According to r²SCAN, interstitial B at the Σ7 (321)[-111] symmetric tilt grain boundary in CsCl-type RuAl (energetically preferred site, 1.00 nm² of boundary area per solute atom) has a nearest Ru neighbor distance of the B solute of 2.11 angstrom, a nearest Al neighbor distance of the B solute of 2.12 angstrom, a QTAIM charge of the B solute of -0.88 e and a volume of the Voronoi polyhedron around the B solute of 10.0 Å3.